DFT results

Within HSE06+D3(BJ), a neutral Nb-on-Te antisite in Nb2Te [P4/nmm] (24-atom cell) is found to have a density of states N(E) averaged over approximately E_F ± 0.4 eV of 0.488 states/eV per atom.

Neutral interstitial strontium in Sr2Mg5In3 [P-4m2] (30-atom host supercell) was studied in PBEsol, where its density of states N(E) averaged over approximately E_F ± 0.4 eV equals 0.444 states/eV per atom.

Co substituting for Cu in Cu2Cr3TaS8 [P2/m] (1 in 4) was studied in PET-OMat-S (machine-learned potential) (remark: not the ground state), where its substitution energy E_sub equals 0.17 eV.

V2MoB4 [Immm] was studied in PET-OMat-S (machine-learned potential), where its formation energy from the elements equals -0.66 eV per atom.

Within r²SCAN, CsTbS2 [R-3m] is found to have a mean atomic volume of 29.5 Å³/atom.

A sheet of MgMn2Cl6 [C2/m] (2 layers) was studied in r2SCAN+rVV10 (remark: not the ground state), where its E_vac − E_CBM equals 3.91 eV.

Within r²SCAN, the (100) face of CaPd2GaGe [P4/nmm] (d_slab = 4.2 Å) is found to have a work function of 3.73 eV.

Within PBEsol, a slab model of the (10-10) surface of Ti2Rh3Cu (roughly 7 Å in thickness, a {211} face of the cubic parent, outermost copper substituted with manganese) is found to have a work function of 4.05 eV.

A slab model of the (001) surface of Fe2Pd6Ag (thickness t ≈ 8 Å (ordered-cell indices), Mn substitution at the outermost Fe sites) was studied in PBEsol, where its net spin moment equals 1.10 Bohr magnetons per atom.

Fe4Ni [R-3m] was studied in r²SCAN, where its formation energy from the elements equals 0.05 eV per atom.

Sc3Ir2NiSn3 [P-62m] was studied in WC (remark: doubtful: it includes the strain energy of another functional's geometry), where its formation energy from the elements equals -0.83 eV per atom.

The (010) face of Si2GeSn [Fmm2] (14.5-Å-thick slab passivated with hydrogen) was studied in r2SCAN+rVV10, where its computed E_gap equals 0.52 eV.

Within r²SCAN, N substituting for O in AlNbO4 [F-43m] (1 in 16) (remark: doubtful: differences from other cells or methods may come from unequal k-meshes, smearings or other settings) is found to have a maximum local spin moment of 0.661 Bohr magnetons.

Pb2CdSSe2 [I4mm] was studied in PET-OMat-S (machine-learned potential), where its min. optical phonon freq. at Γ (imag. as negative) equals -36.48 cm^-1.

Within PBEsol, the (100) face of BaRuP [P4/nmm] (d_slab = 6.0 Å) is found to have a surface energy per unit area of 1.09 J/m^2.

A sheet of Ta2Te3 [C2/m] (2 layers) was studied in rVV10, where its computed E_gap equals 0.00 eV.

The (11-20) face of InBiTe2 [R-3m] (d_slab = 9.0 Å) was studied in LDA (remark: doubtful: it includes the strain energy of another functional's geometry), where its surface energy per unit area equals 0.41 J/m^2.

Within HSEsol, Al2PAs [P21/m] is found to have a directionally averaged hole effective mass (harmonic mean) of 0.214 m_0.

Within MS-B86bl, the (100) face of CaBe2Ge2-type SrPd2Sb2 (d_slab = 13.9 Å) (remark: doubtful: it includes the strain energy of another functional's geometry) is found to have a surface energy per unit area of 0.67 J/m^2.

Within r²SCAN, NbMnRuIr [F-43m] is found to have an elastic stiffness c12 of 184.5 GPa, an elastic stiffness c44 of 129.3 GPa, a maximum local spin moment of 4.047 Bohr magnetons, a ν_VRH of 0.305, an aggregate compressional wave velocity V_P of 5.573 km/s and a v_t (polycrystal) of 2.949 km/s.

Within mBEEF, the (11-20) surface of MgCdSSe [P3m1] (6.3 Å film) (remark: doubtful: it includes the strain energy of another functional's geometry) is found to have a surface energy per unit area of 0.45 J/m^2.

Within vdW-DF2, Mg4AgGa5 [P4/mmm] (remark: doubtful) is found to have a density of states N(E) averaged over approximately E_F ± 0.2 eV of 0.323 states/eV per atom.

MgZnSe2 [Pmc21] was studied in PBEsol, where its v_t (polycrystal) equals 2.127 km/s and its Debye temperature from elastic wave velocities equals 245.9 K.

Within HSE06, a slab model of the (110) surface of Au2AgZn (film thickness ~10 Å) is found to have a computed E_gap of 0.00 eV.